First-principles data

## tetragonal Hf2Si2TeSe in P4mm
GGA-PBEsol results
volume: 19.3 Å^3/atom

## tetragonal Mn2InGe in I4mm
r²SCAN results
volume: 17.9 Å^3/atom

## tetragonal GaAl2P2Sb in I-4m2
GGA-PBEsol results
volume: 22.9 Å^3/atom

## tetragonal CaPbSe2 in P4/mmm
r²SCAN results
volume: 28.0 Å^3/atom

## monoclinic Sn4S2SeTe in C2/m
PET-OMat-S (machine-learned potential) results
volume: 27.5 Å^3/atom

## tetragonal NaPtPS4 in I4/mcm
r²SCAN results
volume: 23.8 Å^3/atom

## triclinic AgCuZnSiTe3Se in P1
PET-OMat-S (machine-learned potential) results
volume: 27.5 Å^3/atom

## hexagonal W3VC4 in P-6m2
GGA-PBEsol results
volume: 10.0 Å^3/atom